Mg₃BeSe₄ (magnesium beryllium selenide) (#215) by PET-OMAD-S (machine-learned potential) → transverse wave speed c_T in a polycrystalline solid 2.420 km/s, elastic Debye temperature θ_D 281.7 K
MgGaAlS₂Te₂ (#1) by GGA-PBEsol → transverse wave speed c_T in a polycrystalline solid 2.084 km/s, elastic Debye temperature θ_D 231.4 K
W₃Nb₂MoRu₃Ni₃ (#2) by PET-OMat-S (machine-learned potential) → transverse wave speed c_T in a polycrystalline solid 2.759 km/s, elastic Debye temperature θ_D 378.0 K
In4GaP3As2 (Imm2) by GGA-PBEsol → transverse wave speed c_T in a polycrystalline solid 2.526 km/s, elastic Debye temperature θ_D 285.4 K
NiAu2Ag (Cm) by GGA-PBEsol → transverse wave speed c_T in a polycrystalline solid 1.557 km/s, elastic Debye temperature θ_D 211.1 K
Cd₄Se₃O (#8) by r²SCAN → transverse wave speed c_T in a polycrystalline solid 1.450 km/s, elastic Debye temperature θ_D 166.4 K
LuYO3 (P2/m) by GGA-PBEsol → transverse wave speed c_T in a polycrystalline solid 2.495 km/s, elastic Debye temperature θ_D 356.6 K
Cs2CaThSe4 (P2/m) by GGA-PBEsol → transverse wave speed c_T in a polycrystalline solid 1.890 km/s, elastic Debye temperature θ_D 194.5 K
ordered Mg₀.₄Cd₀.₂Hg₀.₂Zn₀.₂Te (#8) by GGA-PBEsol → transverse wave speed c_T in a polycrystalline solid 1.619 km/s, elastic Debye temperature θ_D 169.5 K
ordered CaTe₀.₆S₀.₂Se₀.₂ (#8) by GGA-PBEsol → transverse wave speed c_T in a polycrystalline solid 2.677 km/s, elastic Debye temperature θ_D 290.5 K
Sc5Al3N8 (Immm) by GGA-PBEsol → transverse wave speed c_T in a polycrystalline solid 6.265 km/s, elastic Debye temperature θ_D 948.7 K
ordered In₀.₅Ga₀.₅BSb₂ (#38) by HISS → transverse wave speed c_T in a polycrystalline solid 2.874 km/s, elastic Debye temperature θ_D 328.7 K
ordered ScZr₀.₇₅Ti₀.₂₅In (#12) by PET-OMat-S (machine-learned potential) → transverse wave speed c_T in a polycrystalline solid 2.574 km/s, elastic Debye temperature θ_D 303.6 K
Ca₆SeS₅ (#12) by GGA-PBEsol → transverse wave speed c_T in a polycrystalline solid 3.737 km/s, elastic Debye temperature θ_D 434.0 K
YGa₂AlN₄ (yttrium gallium aluminum nitride) (#6) by GGA-PBEsol → transverse wave speed c_T in a polycrystalline solid 3.502 km/s, elastic Debye temperature θ_D 502.4 K
In3AlNSb3 (Amm2) by GGA-PBEsol → transverse wave speed c_T in a polycrystalline solid 1.698 km/s, elastic Debye temperature θ_D 188.3 K
HfTaCoNi (Amm2) by HSE → transverse wave speed c_T in a polycrystalline solid 2.442 km/s, elastic Debye temperature θ_D 331.0 K
ordered In₀.₂Ga₀.₂Al₀.₆N (#160) by GGA-PBEsol → transverse wave speed c_T in a polycrystalline solid 4.415 km/s, elastic Debye temperature θ_D 646.7 K
Mn₂PtGe (manganese platinum germanide) (#123) by HSE12 → transverse wave speed c_T in a polycrystalline solid 2.149 km/s, elastic Debye temperature θ_D 285.9 K
Hf₂Zr₂VMoNi₂ (#107) by PET-OMat-S (machine-learned potential) → transverse wave speed c_T in a polycrystalline solid 2.024 km/s, elastic Debye temperature θ_D 261.8 K
ordered Ta₁.₅Nb₂.₅Al₀.₅Ga₀.₅Ge (#1) by PET-MAD-S 1.6 (machine-learned potential) → transverse wave speed c_T in a polycrystalline solid 3.119 km/s, elastic Debye temperature θ_D 401.6 K
BaLaAuS₃ (barium lanthanum gold sulfide) (#63) by GGA-PBEsol → transverse wave speed c_T in a polycrystalline solid 1.752 km/s, elastic Debye temperature θ_D 200.5 K
Sn₂PbSi₅ (tin lead silicide) (#8) by MACE-MPA-0 (machine-learned potential) → transverse wave speed c_T in a polycrystalline solid 2.210 km/s, elastic Debye temperature θ_D 249.1 K
Si6SnC2Ge3 (Fmm2) by GFN1-xTB (tight binding) → transverse wave speed c_T in a polycrystalline solid 3.174 km/s, elastic Debye temperature θ_D 392.2 K
Nb₃Ru₆InGa₂ intermetallic (#71) by PET-OMAD-S (machine-learned potential) → transverse wave speed c_T in a polycrystalline solid 3.246 km/s, elastic Debye temperature θ_D 439.0 K
Sr2Ca2SiGeO8 (C2) by GGA-PBEsol → transverse wave speed c_T in a polycrystalline solid 3.013 km/s, elastic Debye temperature θ_D 414.7 K
CoPdNi₂N (cobalt palladium nickel nitride) (#123) by GGA-PBEsol (remark: not the ground state) → transverse wave speed c_T in a polycrystalline solid 2.827 km/s, elastic Debye temperature θ_D 432.9 K
LaNdIn₂O₂ (lanthanum neodymium indium oxide) (#74) by SevenNet-0 (machine-learned potential) → transverse wave speed c_T in a polycrystalline solid 1.577 km/s, elastic Debye temperature θ_D 185.6 K
RbInI₂ (rubidium indium iodide) (#15) by GGA-PBEsol → transverse wave speed c_T in a polycrystalline solid 1.019 km/s, elastic Debye temperature θ_D 96.62 K
ordered Ca₄Sn₀.₅Ge₀.₅P (#139) by MACE-MPA-0 (machine-learned potential) → transverse wave speed c_T in a polycrystalline solid 2.540 km/s, elastic Debye temperature θ_D 272.0 K
ordered Sr₂Sb₀.₅As₀.₅ (#63) by GGA-PBEsol → transverse wave speed c_T in a polycrystalline solid 2.221 km/s, elastic Debye temperature θ_D 225.9 K
LiSrSb (lithium strontium antimonide) (#194) by GGA-PBEsol → transverse wave speed c_T in a polycrystalline solid 2.581 km/s, elastic Debye temperature θ_D 281.5 K